Simulation summary

## Sc₃TiN₄ [Cmmm, No. 65], neutral titanium on the scandium site (Ti(Sc)) (site 1 of 2), 32-atom supercell, referenced to the pure elements
DFT (r2SCAN) results
defect formation enthalpy ΔH_f: 0.83 eV

## Ga6Al2N3As5 [P1], P substituting for N (site 2 of 3), 1 in 6
DFT (r2SCAN) results
ΔE_sub: 0.00 eV

## MgHg₂S₃ [Imm2, No. 44], (010)-oriented surface, d_slab = 12.3 Å
hybrid DFT (HSE06) results
calculated energy gap: 2.02 eV

## ordered Mg₂Si₀.₅Ge₀.₅O₄ [Pmc2₁, No. 26]
DFT-PBEsol results
formation energy from the elements: -2.68 eV per atom

## Ti₃NiPt₃Bi₄ [Cm, No. 8]
DFT-PBEsol results
remark: doubtful: the gap is so narrow that the bands may be inverted
electron effective mass: 0.39 mₑ

## FeCo₄PdPt₅Cu [Pm, No. 6]
EAM (force field) results
Voigt–Reuss–Hill shear modulus: 62.00 GPa
Young's modulus (Voigt–Reuss–Hill average): 169.9 GPa
maximum zone-centre vibrational frequency of the computational cell: 249.8 1/cm
enthalpy of mixing ΔH_mix from the Pmm2 end members FeCo₄Pt₆Cu and FeCo₄Pd₆Cu: 4.215 meV atom⁻¹
ν (Hill average): 0.370
v_L (polycrystal): 4.418 km s⁻¹

## CaFeC, (100) film, about 12 Å thick (on the ordered crystal's own axes)
v2-sregTM results
electron work function: 3.46 eV

## TiRu₂Pt₂Al₃ [P4mm, No. 99], (110)-oriented surface, d_slab = 10.9 Å
DFT (r2SCAN) results
average nearest-neighbor distance ⟨d_NN⟩: 2.542 Å
distance between the top and bottom atomic planes of the slab: 8.984 Å
shortest interatomic distance d_min: 2.389 Å

## Th₂NAsO [P2/m, No. 10]
hybrid DFT (HSE06) results
calculated energy gap: 1.24 eV

## SrNiSnPb₂ [I4mm, No. 107]
PET-OMat-S (machine-learned potential) results
cell volume per atom: 27.2 Å3/atom

## Ti₃Ru [P4/mmm, No. 123], hafnium at the titanium position (Hf(Ti)) (14-fold site), substituted fraction x = 1/24
DFT (r2SCAN) results
density of states within about 0.4 eV of the Fermi energy: 1.086 states/eV per atom

## AlBN2 [Pc], (010) surface, 11.3 Å film
HISS results
calculated energy gap: 4.66 eV